{"formula": "tetragonal intermetallic Y3Ag2Al", "sg": "P4/mmm", "xc": "PET-OMAD-S (machine-learned potential)", "volume per atom [Å³ per atom]": 23}
{"formula": "orthorhombic mercury zinc oxide (Hg2ZnO3)", "sg": "Cmc21", "case": "neutral O monovacancy (2-fold site), 36-atom host supercell", "xc": "HSE06", "calculated widest band gap in the vicinity of the Fermi level [eV]": 1.164, "calculated energy separation between the highest filled and lowest empty states [eV]": 1.164}
{"formula": "monoclinic sodium lead sulfide (Na2Pb2S3)", "sg": "C2/m", "xc": "HSE06", "G_VRH [GPa]": 14.31, "Young's modulus (Voigt–Reuss–Hill average) [GPa]": 36.00, "ν_H": 0.258, "polycrystalline longitudinal sound velocity [km/s]": 3.099, "S-wave velocity of the polycrystalline material [km/s]": 1.771, "Debye characteristic temperature from elastic data [K]": 190.8}
{"formula": "orthorhombic cadmium mercury zinc telluride (CdHg4Zn2Te7)", "sg": "Imm2", "case": "Se substitutional on Te (site 3 of 7), 1/14 substitution", "xc": "r2SCAN", "lattice parameter a [Å]": 4.518, "unit-cell parameter b [Å]": 4.521, "c [Å]": 45.12, "average nearest-neighbor distance at the 4-coordinate dopant site [Å]": 2.692, "ΔV/V (per-atom volumes) [%]": -1.359}
{"formula": "tetragonal intermetallic Hf4ZnGa(101) surface", "sg": "P4/mcc", "case": "thickness t = 4.0 Å", "xc": "HSE06", "N(E) within ~0.2 eV of E_F [states/eV per atom]": 0.751}
{"formula": "trigonal intermetallic ScCu8Sn3", "sg": "P3m1", "case": "neutral Cu monovacancy (site 3 of 4), 36 atoms per supercell, pure elements as reference", "xc": "HSE06", "remark": "doubtful: it includes the strain energy of another functional's geometry", "formation energy E_f [eV]": 0.7}
{"formula": "Si6C5Ge", "sg": "C222", "case": "neutral C vacancy (site 2 of 3), 72-atom cell, from the pure elements", "xc": "PBEsol", "formation energy E_f [eV]": 2.2}
{"formula": "CaY6Se8", "sg": "Fm-3m", "case": "neutral Se vacancy (6-fold site), 60-atom cell", "xc": "MS0", "remark": "doubtful", "N(E) within ~0.4 eV of E_F [states/eV per atom]": 0.342}
{"formula": "tetragonal vanadium ruthenium silicide (VRu2Si)", "sg": "P4/mmm", "xc": "HSE06", "remark": "doubtful", "N(E) within ~0.4 eV of E_F [states/eV per atom]": 0.301, "spin polarisation in the vicinity of the Fermi level [%]": 87.48}
{"formula": "orthorhombic GeSe", "case": "Mn substitutional on Ge, 1/16 substitution", "xc": "r2SCAN", "total spin moment per cell [Bohr magnetons]": 5, "largest atomic spin magnetic moment [Bohr magnetons]": 4.418}
{"formula": "Na4InBr5", "sg": "I4/m", "case": "(100) surface, 4.8 Å film", "xc": "r2SCAN+D4", "ionization potential [eV]": 4.6}
{"formula": "rock-salt CdS", "case": "Ge substitutional on Cd, 1/27 substitution", "xc": "OFR2", "remark": "doubtful: it includes the strain energy of another functional's geometry", "substitutional energy [eV]": 0.6}
{"formula": "PdZrSb2", "case": "(100) film, about 8 Å thick (on the ordered crystal's own axes), with As for the outermost Sb", "xc": "mBEEF", "work function Φ [eV]": 4.5}
{"formula": "cubic intermetallic MgAg2Cu(110) surface", "sg": "Fm-3m", "case": "thickness t = 11.1 Å", "xc": "HSE06", "work function Φ [eV]": 4.2}
{"formula": "hexagonal tantalum iron boride (TaFeB4)", "sg": "P6/mmm", "case": "neutral B monovacancy, 24 atoms per supercell, pure elements as reference", "xc": "HSE06", "remark": "doubtful: it includes the strain energy of another functional's geometry", "formation energy E_f [eV]": 0.7}
{"formula": "MgZnTe2", "sg": "I-42d", "case": "(110) surface, 11.1 Å film", "xc": "PBEsol+D3(BJ)", "remark": "doubtful: it includes the strain energy of another functional's geometry", "E_surf [J/m2]": 0.6}
{"formula": "orthorhombic barium lanthanum oxide (BaLa2O4)", "sg": "Cmcm", "xc": "HSE06", "calculated widest band gap in the vicinity of the Fermi level [eV]": 4.001, "calculated energy separation between the highest filled and lowest empty states [eV]": 4.001}
{"formula": "cubic CuH3NCl", "sg": "I213", "case": "neutral H monovacancy, 48-atom host supercell", "xc": "DD-r2SCANH", "remark": "doubtful", "calculated widest band gap in the vicinity of the Fermi level [eV]": 3.185}
{"formula": "cubic intermetallic Hf2MoPd", "sg": "Fm-3m", "case": "neutral antisite Hf on the Mo sublattice, 32 atoms per supercell, pure elements as reference", "xc": "HSE06", "remark": "doubtful: it includes the strain energy of another functional's geometry", "formation energy E_f [eV]": 2.0}
{"formula": "orthorhombic Sc2Ni4Pt4ZnAu", "sg": "Pmm2", "xc": "PBEsol", "N(E) within ~0.4 eV of E_F [states/eV per atom]": 0.732, "enthalpy of mixing ΔH_mix from the Imm2 end members ScNi2Pt2Au and ScNi2Pt2Zn [meV atom⁻¹]": -6.989}
{"formula": "tetragonal perovskite SrHfO3", "case": "K substitutional on Sr, 1/6 substitution", "xc": "r2SCAN+D3(BJ)-ATM", "total spin moment per cell [Bohr magnetons]": 0.995, "largest atomic spin magnetic moment [Bohr magnetons]": 0.080}
{"formula": "Sr2MnZnO2S2", "sg": "Cm", "case": "Hg substituting for Zn, 1 in 4", "xc": "SOGGA", "total spin moment per cell [Bohr magnetons]": 0.000, "largest atomic spin magnetic moment [Bohr magnetons]": 4.074}
{"formula": "Sr2Ti2O5", "sg": "P4/mmm", "case": "neutral Sr interstitial, 36-atom cell, from the pure elements", "xc": "PBEsol", "formation energy E_f [eV]": 7.5}
{"formula": "BaInGe", "sg": "P3m1", "xc": "vdW-DF3-opt1", "N(E) within ~0.4 eV of E_F [states/eV per atom]": 0.473}